First-principles data

According to transition-state theory on optB88-vdW//r²SCAN+rVV10, the reaction Si-H* + SiMe3(NMe2) → Si-NMe2* + SiHMe3 (SiMe3(NMe2) = (dimethylamino)trimethylsilane) on α-cristobalite SiO₂(101) surface with 4.9 Si-H groups per nm² (cell footprint 1.63 nm², gas pressure set to 10 Pa) (remark: r2SCAN+rVV10 missed its lab check on sticking probabilities) has an Arrhenius activation energy of the reaction from the adsorbed state at 250 °C of 1.52 eV, a log10 k_fwd (k_fwd in s⁻¹, adsorbed reactant) at 250 °C of -4.6, a log10(k_rev/s⁻¹) at 250 °C of -7.1 and a log10 of the reaction probability per impingement at T = 250 °C of -17.0.